{"compound": "silicon dangling bond back-bonded to three N atoms with an S atom added, near the interface of SiO2 on Si3N4", "system": "z = 6.8 Å into amorphous Si3N4, with z = 0 at interface 1", "method": "HSE", "remark": "one site in one model; a metastable level; a lower structure may be missing; the passivant also bonds to other atoms; this method missed its lab check", "Fermi level above the amorphous Si3N4 VBM at which charge states -2 and -3 have equal formation energy [eV]": 2.63}